According to HSE06-D3(BJ)//r2SCAN+rVV10, the etch step (*Ge)(*Si)(*SiCl)GeCl + Cl(g) → (*Si)(*SiCl)GeCl2 + *Ge• (Cl• breaking the Ge-Ge back bond) on Si0.5Ge0.5(100)-(2×1) surface, each dimer atom capped by one Cl (at a site where one Ge atom starts bonded to Cl at 2.16, Si at 2.41, Si at 2.47, Ge at 2.44 Å, 1.22 nm² cell) (remark: not checked against measurements; one random arrangement of the alloy; without the halogen atom's spin-orbit coupling) has an adsorption energy before reaction (negative if bound) of -0.24 eV.
According to DFT-r2SCAN, an O atom (bonded to 1 Ga and 2 Zn; 3.20 Å from the defect) at interstitial H (charge -1; as H on metal; nearest metals Zn at 1.6 Å, Zn at 2.0 Å, Zn at 2.4 Å, Ga at 2.5 Å and Ga at 2.9 Å) in amorphous Ga-Zn oxide (Ga:Zn = 1:2) (remark: not checked against measurements; a learned potential made the glass; usually not the lowest form at this charge; includes a lasting rearrangement of the glass; without the cell's charged background, about 0.2 eV higher per unit of positive charge; with the core hole its sign may differ) has an initial-state O 1s binding-energy shift (relative to its element's mean in the defect-free film) of -0.38 eV and an initial-state O 1s binding-energy shift (relative to the same atom without the defect) of -0.10 eV.
At the DD-r2SCAN level, Ga on P's site in zinc-blende InP (space group F-43m) (in its lowest form at each charge) (remark: the same atoms are lower as another defect; the spin is unsure) shows an isotropic principal value of the elastic dipole (positive if it expands the crystal) (charge +1, Fermi level at the valence band top) of 5.3 eV.
At the r2SCAN-D4//ωB97X-D3(BJ) level, the reactant complex of the gas-phase ligand exchange NbH3Cp2 + AlH3 → NbH4Cp + AlH2Cp (singlet spin state) (remark: not checked against measurements) shows an enthalpy at 298 K relative to the separated reactants of -91.0 kJ/mol.